r²SCAN-D4//ωB97X-D3(BJ) predicts that the gas-phase dissociative electron attachment e⁻ + SeCl(NEtMe) → SeCl + NEtMe⁻ (remark: not checked against measurements) has a thermochemical threshold energy at 0 K of 1.67 eV.

ωB97M-V//ωB97X-D3(BJ) gives the gas-phase dissociative electron attachment e⁻ + HfCp(OH)2 → Hf(OH)2 + Cp⁻ (remark: not checked against measurements) a thermochemical threshold energy at 0 K of 2.36 eV.

CCSD(T)//ωB97X-D3(BJ) gives the gas-phase dissociative electron attachment e⁻ + Me-amd → CH3NC(CH3)NCH2⁻ + H (parent molecule: the neutral radical of the N,N'-dimethylacetamidinato ligand) (remark: not checked against measurements) a thermochemical threshold energy at 0 K of 1.59 eV.

B2GP-PLYP-D3(BJ)//ωB97X-D3(BJ) predicts that the dissociative (e,2e) reaction of gas-phase OsBr leading to Br⁺ and atomic Os (remark: not checked against measurements; includes a large, rough spin-orbit shift) has a thermochemical threshold energy at 0 K of 14.69 eV.